{"formula": "HfO2", "sg": "P21/c", "case": "Cr migration by the interstitial mechanism, monoclinic, charge +3, unpaired electrons: 3", "xc": "r2SCAN meta-GGA", "migration barrier (along [1 0 1]) [eV]": 2.56, "upper bound on the migration barrier (in all three dimensions) [eV]": 3.10}
{"formula": "bcc wolfram", "sg": "Im-3m", "case": "diffusion of the Ni_W-v_W complex", "xc": "r2SCAN meta-GGA", "migration barrier (in all three dimensions) [eV]": 1.78, "top of the highest hop in which the guest moves [eV]": 0.87, "activation energy of diffusion [eV]": 5.16, "vacancy formation energy [eV]": 3.67, "solute-vacancy binding energy (positive if they attract) [eV]": 0.29}
{"formula": "rutile stannic oxide", "sg": "P42/mnm", "case": "As_i migration, q=+5", "xc": "HSE06 hybrid DFT", "migration barrier (along [0 0 1]) [eV]": 0.95}
{"formula": "4H-carborundum", "sg": "P63mc", "case": "diffusion of the Sn_Si-v_Si complex, q=0, unpaired electrons: 2", "xc": "HSE06 hybrid DFT", "migration barrier (within the (0 0 1) plane) [eV]": 6.27, "top of the highest hop in which the guest moves [eV]": 5.07}
{"formula": "diamond-cubic carbon", "sg": "Fd-3m", "case": "Ru_i migration, q=0, unpaired electrons: 2", "xc": "r2SCAN meta-GGA", "remark": "If the spin changes on the way, to 0 unpaired electrons, the barrier in r2SCAN could be as low as 4.01 eV; If the spin changes on the way, to 0 unpaired electrons, the barrier in HSE06 could be as low as 3.85 eV", "migration barrier (in all three dimensions) [eV]": 4.20}
{"formula": "Si", "case": "Ga migration by the interstitial mechanism, diamond-cubic, charge +1", "xc": "RPA+ on r2SCAN's orbitals", "remark": "r2SCAN's gap at that k-point is only 0.32 eV in one structure, and the RPA is unsure at small gaps", "migration barrier (in all three dimensions) [eV]": 1.30}
{"formula": "MoS2", "sg": "P63/mmc", "case": "Fe migration by the interstitial mechanism, bulk 2H, charge 0, unpaired electrons: 2", "xc": "HSE06 hybrid DFT", "remark": "By the program's test, r2SCAN's top is a crossing of two electronic states, and not a smooth saddle; In r2SCAN, at the highest saddle, 1.0 electrons are in levels that lie above the host's conduction edge or under 0.15 eV below it, so they may be the host's, and the defect may not hold this charge there", "migration barrier (within the (0 0 1) plane) [eV]": 0.41}
{"formula": "orthorhombic yttrium trifluoride", "case": "N_i migration, q=-3", "xc": "r2SCAN meta-GGA", "remark": "r2SCAN's barrier changed by +0.31 eV from the smaller supercell to the larger, so it may not be converged in the cell's size; this method missed its lab check", "migration barrier (along [0 0 1]) [eV]": 1.58}
{"formula": "ZnS", "case": "V migration by the interstitial mechanism, zinc-blende, charge +2, unpaired electrons: 3", "xc": "HSE06 hybrid DFT", "remark": "By the program's test, r2SCAN's top is a crossing of two electronic states, and not a smooth saddle; this method missed its lab check", "migration barrier (in all three dimensions) [eV]": 1.63}
{"formula": "α-quartz silicon dioxide", "sg": "P3221", "case": "Hf_i migration, q=+2", "xc": "HSE06 hybrid DFT", "remark": "The lowest form's or the saddle's largest moves, in the smaller cell and then in HSE06, add up to over 0.8 Å, so HSE06's value is less sure; At the highest saddle the closed shell isn't the lowest electronic state", "migration barrier (along [0 0 1]) [eV]": 1.46}
{"formula": "MgHfO3", "sg": "R3c", "case": "Mg migration by the interstitial mechanism, charge: 2, path: the easiest", "xc": "r2SCAN on a learned potential's paths", "migration barrier [eV]": 2.02}
{"formula": "ZnO", "case": "B migration by the interstitial mechanism, wurtzite, charge +3", "xc": "RPA+ on HSE06's orbitals", "remark": "this method missed its lab check", "migration barrier (within the (0 0 1) plane) [eV]": 1.22}
{"formula": "cuprite dicopper oxide", "case": "H_i migration, q=+1", "xc": "CCSD(T) embedded in RPA+", "remark": "this method missed its lab check", "migration barrier (in all three dimensions) [eV]": 0.20}
{"formula": "zinc blende indium(III) phosphide", "sg": "F-43m", "case": "Ga_i migration, q=+1", "xc": "HSE06 hybrid DFT", "migration barrier (in all three dimensions) [eV]": 1.12}
{"formula": "tetragonal stannous oxide", "case": "C_i migration, q=-2", "xc": "CCSD(T) embedded in RPA+", "remark": "In r2SCAN a form with the displaced host atom further from the guest, or the host further rearranged, lies up to 0.8 eV below the lowest compact form; The program warned of gap_may_close; this method missed its lab check", "migration barrier (within the (0 0 1) plane) [eV]": 1.44}
{"formula": "β-gallia", "case": "Ta_i migration, q=+3", "xc": "RPA+ on r2SCAN's orbitals", "remark": "In r2SCAN a form with the displaced host atom further from the guest, or the host further rearranged, lies up to 0.5 eV below the lowest compact form; this method missed its lab check", "migration barrier (along [0 0 1]) [eV]": 1.38}
{"formula": "GaSb", "sg": "F-43m", "case": "Pd migration by the interstitial mechanism, zinc-blende, charge 0", "xc": "HSE06 hybrid DFT", "migration barrier (in all three dimensions) [eV]": 0.32}
{"formula": "tetragonal Ga3AlP4", "sg": "I-42m", "case": "Al_i migration, ion charge: 3, path: the easiest", "xc": "r2SCAN on a learned potential's paths", "migration barrier [eV]": 1.23}
{"formula": "α-quartz germanium oxide", "case": "H_i migration, q=+1", "xc": "RPA+ on r2SCAN's orbitals", "remark": "this method missed its lab check", "migration barrier (in all three dimensions) [eV]": 0.39}
{"formula": "θ-aluminium oxide", "case": "H_i migration, q=+1", "xc": "r2SCAN meta-GGA", "remark": "this method missed its lab check", "migration barrier (along [0 1 0]) [eV]": 0.32}
{"formula": "zinc blende ZnSe", "case": "diffusion of the Al_Zn-v_Zn complex, q=-1", "xc": "HSE06 hybrid DFT", "remark": "this method missed its lab check", "migration barrier (in all three dimensions) [eV]": 1.53}
{"formula": "fluorite-type calcium difluoride", "sg": "Fm-3m", "case": "H_i migration, q=+1", "xc": "r2SCAN meta-GGA", "migration barrier (in all three dimensions) [eV]": 0.50}
{"formula": "tolovkite (IrSbS)", "case": "S vacancy diffusion, ion charge: -2, path: the easiest", "xc": "r2SCAN on a learned potential's paths", "migration barrier [eV]": 3.41}
{"formula": "anatase titania", "sg": "I41/amd", "case": "K_i migration, q=+1", "xc": "r2SCAN meta-GGA", "migration barrier (in all three dimensions) [eV]": 0.77}